Computed values

[RPBE] a single Ir adatom at an A step (with a square microfacet) of Rh(111) (remark: the same calculation in r2SCAN+rVV10 missed its lab check on barriers; the adatom is metastable, as it's lower once it enters or rearranges the surface): E_a for hopping on the upper terrace = 0.235 eV, diffusion barrier for hopping along the lower step edge = 0.848 eV, E_a for step descent by hopping (initial state at the upper step edge) = 0.615 eV, Schwoebel barrier for hopping over the step edge (descent saddle less terrace saddle) = 0.303 eV, E_ex for descent of the step (from the upper edge) = 0.190 eV, Ehrlich–Schwöbel barrier via atomic exchange (saddle-point energy at the step minus that on the terrace) = -0.122 eV
[PBEsol] single Cu adatom at an A-type step on Cu(111) with Mg in every other edge site (remark: the same calculation in r2SCAN+rVV10 missed its lab check on barriers; the adatom is metastable, as it's lower once it enters or rearranges the surface; the added element's arrangement is assumed): E_a for hopping on the upper terrace = 0.078 eV, diffusion barrier for hopping along the lower step edge = 0.405 eV, E_a for step descent by hopping (initial state at the upper step edge) = 0.692 eV, Schwoebel barrier for hopping over the step edge (descent saddle less terrace saddle) = 0.431 eV, E_ex for descent of the step (from the upper edge) = 0.297 eV, Ehrlich–Schwöbel barrier via atomic exchange (saddle-point energy at the step minus that on the terrace) = 0.036 eV
[PBEsol] single Mo adatom at an Ge-substituted close-packed step of Mo(110), with every second edge atom replaced by Ge (remark: the same calculation in r2SCAN+rVV10 missed its lab check on barriers; the adatom is metastable, as it's lower once it enters or rearranges the surface; the added element's arrangement is assumed): E_a for hopping on the upper terrace = 0.608 eV, diffusion barrier for hopping along the lower step edge = 0.671 eV, E_a for step descent by hopping (initial state at the upper step edge) = 1.921 eV, Schwoebel barrier for hopping over the step edge (descent saddle less terrace saddle) = 2.082 eV, E_ex for descent of the step (from the upper edge) = 0.352 eV, Ehrlich–Schwöbel barrier via atomic exchange (saddle-point energy at the step minus that on the terrace) = 0.513 eV
[RPBE] a single W adatom at an A step (with a square microfacet) of Ru(0001) (remark: the same calculation in r2SCAN+rVV10 missed its lab check on barriers; the adatom is metastable, as it's lower once it enters or rearranges the surface): E_a for hopping on the upper terrace = 0.589 eV, diffusion barrier for hopping along the lower step edge = 1.131 eV, E_a for step descent by hopping (initial state at the upper step edge) = 1.234 eV, Schwoebel barrier for hopping over the step edge (descent saddle less terrace saddle) = 0.876 eV, E_ex for descent of the step (from the upper edge) = 0.371 eV, Ehrlich–Schwöbel barrier via atomic exchange (saddle-point energy at the step minus that on the terrace) = 0.014 eV
[PBEsol] single Ir adatom at a B-type step on Ir(111) with Ti in every other edge site (remark: the same calculation in r2SCAN+rVV10 missed its lab check on barriers; the adatom is metastable, as it's lower once it enters or rearranges the surface; the added element's arrangement is assumed): E_a for hopping on the upper terrace = 0.418 eV, diffusion barrier for hopping along the lower step edge = 0.855 eV, E_a for step descent by hopping (initial state at the upper step edge) = 0.683 eV, Schwoebel barrier for hopping over the step edge (descent saddle less terrace saddle) = -0.245 eV, E_ex for descent of the step (from the upper edge) = 0.071 eV, Ehrlich–Schwöbel barrier via atomic exchange (saddle-point energy at the step minus that on the terrace) = -0.857 eV
[RPBE] a single W adatom at a close-packed step of W(110) (remark: the same calculation in r2SCAN+rVV10 missed its lab check on barriers): E_a for hopping on the upper terrace = 0.938 eV, diffusion barrier for hopping along the lower step edge = 0.849 eV, E_a for step descent by hopping (initial state at the upper step edge) = 2.089 eV, Schwoebel barrier for hopping over the step edge (descent saddle less terrace saddle) = 1.603 eV, E_ex for descent of the step (from the upper edge) = 1.249 eV, Ehrlich–Schwöbel barrier via atomic exchange (saddle-point energy at the step minus that on the terrace) = 0.763 eV